| formula | symmetry | case | functional | remark | substitution energy [eV] |
|---|---|---|---|---|---|
| GaTe | - | antimony-on-tellurium substitution (Sb_Te) in a sheet, substitution level 1/18 | PET-OMat-S (machine-learned potential) | - | 1.02 |
| Ta3Nb | Fm-3m | W substituting for Ta (next to 4 Nb and 4 Ta), 1 in 24 | DFT (PBEsol) | - | -0.14 |
| PdNiSi | P31m | Cu substituting for Si (next to 3 Ni and 6 Pd), 1 in 9 | DFT (r2SCAN) | - | 1.79 |
| CeLaFe2Si2 | #99 | strontium-on-lanthanum substitution (Sr_La), substitution level 1/4 | DFT (PBEsol) | - | 1.06 |
| Ga4Te2SeS | #156 | zinc-on-gallium substitution (Zn_Ga) (site 4 of 4), substitution level 1/16 | DFT-LDA | doubtful: it includes the strain energy of another functional's geometry | 0.60 |
| InAlPSb | #115 | sulfur-on-phosphorus substitution (S_P) (next to 4 Al), substitution level 1/8 | DFT (PBEsol) | - | -0.10 |
| Hf3ZrTi2N6 | #2 | ruthenium-on-titanium substitution (Ru_Ti), substitution level 1/4 | DFT-LDA | doubtful: it includes the strain energy of another functional's geometry | 5.01 |
| Zr2NbN3 | P-3m1 | C substituting for N (next to 6 Zr), 1 in 12 | DFT (PBE) | - | 1.42 |
| Ge7Si | Pmn21 | Al substituting for Si, 1 in 4 | DFT (PBEsol) | - | 0.20 |
| TiSi | #65 | hafnium-on-titanium substitution (Hf_Ti), substitution level 1/16 | BLYP | doubtful: it includes the strain energy of another functional's geometry | 0.22 |
| TiSnSe4 | #156 | bismuth-on-titanium substitution (Bi_Ti), substitution level 1/4 | DFT-LDA | doubtful: it includes the strain energy of another functional's geometry | 2.83 |
| Ta2O5 | #55 | zirconium-on-tantalum substitution (Zr_Ta), substitution level 1/8 | PET-OMat-S+D3(BJ) (machine-learned potential) | - | 0.58 |